Computed values

Formula & Case & Method & Remark & Transition level above valence band of Si (+1/-1) [eV] \\
\hline
interstitial H near the interface of HfO2/SiO2 on Si(001) & 1.3 Å into the amorphous SiO2 from interface 1, the upper (001) face of Si against SiO2, bonded to 1 Si at charge +1, bonded to 1 Si at charge -1 & TASK & one site in one model; its rebonding leaves an atom further out short of a bond; not converged with the cell's size; the same calculation in HSE06 missed its lab check & 0.11 \\